Simulation summary

crystal	system	method	remark	result
the gas-phase protolysis ScBr3 + HCOOH → Sc(HCOO)Br2 + HBr	-	transition-state theory with Eckart tunneling on PBE0-D3(BJ)//ωB97X-D3(BJ)	the same calculation in ωB97M-V missed its lab check on rates; in ωB97M-V at 300 °C it's limited by collisions, so only an upper bound; overstated, as the saddle lies below the reactants	log10 of the rate constant in cm³ molecule⁻¹ s⁻¹ (100 °C, high-pressure limit) -9.5; log10 of the rate constant in cm³ molecule⁻¹ s⁻¹ (200 °C, high-pressure limit) -9.4; log10 of the rate constant in cm³ molecule⁻¹ s⁻¹ (300 °C, high-pressure limit) -9.5; log10 of the rate constant in cm³ molecule⁻¹ s⁻¹ (400 °C, high-pressure limit) -9.7
surface reaction N$_{2}$O_ads → N$_{2}$_ads + O_ads on single-crystal Rh(111)	-	RPBE//rev-vdW-DF2	not checked against measurements	reaction energy (each species adsorbed separately) -2.58 eV
gas-phase dissociative electron attachment e⁻ + SiH2(OMe2) → SiH(OMe2)⁻ (as loosely held pieces) + H	-	CCSD(T)//ωB97X-D3(BJ)	not checked against measurements	thermochemical threshold energy at 0 K 2.63 eV
zinc blende Ge$_{0.5}$Si$_{0.5}$	sodium at the germanium position	DD-RSH-CAM	not converged with the cell's size	transition level above valence band (-1/-2) 0.71 eV; transition level below conduction band (-1/-2) 0.30 eV
4H-SiC (P63mc) with Sn on 2.08% of the Si sites (1.0×10²¹ cm⁻³)	periodic array of neutral dopants, site beside 4 C (hexagonal), at the undoped r2SCAN lattice, site symmetry 3m, no spin-orbit coupling	HSE06 on r2SCAN geometries	not checked against measurements	computed band gap of the undoped host 3.136 eV
hydroxyl-terminated α-Al$_{2}$O$_{3}$(0001) at a bridging OH coverage of 15.3 nm⁻²	In atom (bonded to 3 C, and to O of the surface) of intact adsorbed InEt3, coverage 0.73 per nm²	r2SCAN ΔSCF on r2SCAN+rVV10 geometries	not checked against measurements	core-level In 3d5/2 binding-energy shift (relative to In bonded to 3 C in gaseous InEt3) -1.94 eV; initial-state part of the In 3d5/2 shift (relative to In bonded to 3 C in gaseous InEt3) -1.02 eV; final-state (screening) part of the In 3d5/2 shift (relative to In bonded to 3 C in gaseous InEt3) -0.92 eV
unimolecular decomposition of the isolated AuCl(PH$_{3}$) cation to AuCl + PH$_{3}$⁺	-	ωB97M-V//ωB97X-D3(BJ)	not checked against measurements	dissociation energy at 0 K 2.62 eV
amorphous In-Ga-Zn oxide (In:Ga:Zn = 5:1:6)	In atom (bonded to 5 O at 2.03 to 2.26 Å), defect-free, quenched sample 3	HSE06 on r2SCAN geometries	such values missed their lab check, which had only other elements; a learned potential made the glass	quadrupole coupling C_Q of ¹¹⁵In 297 MHz
bare Cu(111)	RuO4 adsorbed on a full inhibitor layer of 1-hexyne (bound by BuCCH → C6H9* + ½ H2; 6.1 per nm²), 1.48 nm² cell	optB88-vdW//r2SCAN+rVV10	not checked against measurements; it binds more strongly between the inhibitors; the adsorbed precursor is ionized, so this holds only at about one per cell	molecular adsorption energy (negative if bound) -1.06 eV
Si–N bond rupture upon H$_{3}$PO$_{4}$ attack on the silicon nitride model compound Si(NHSiH$_{3}$)F$_{2}$-NHSiH$_{3}$ in aqueous media	3 further explicit waters, etchant at 1 mol/L, an alternative to the lowest path found, associative path	PBE0-D3(BJ)/SMD//B3LYP-D4	this method missed its lab check; ωB97M-V's Si-N barriers are far below those from measured etch rates	Gibbs energy barrier at 25 °C (largest rise from the reactants or any minimum reached first) 35.8 kJ/mol
gaseous TiCl2(OEt)	name: dichloro(ethoxo)titanium	ωB97M-V//ωB97X-D3(BJ)	-	Ti 3d share of the extra electron's orbital in the relaxed anion 85 %; Cl 3p share of the extra electron's orbital in the relaxed anion 9 %; share of the extra electron's orbital in the relaxed anion that lies outside the free atoms' occupied shells 6 %; root-mean-square radius of the extra electron's orbital in the relaxed anion 1.2 Å
AuCd-type MoIr	r2SCAN structure, axes b < a < c	HSE	-	mean Fermi velocity 7.84 ×10⁵ m/s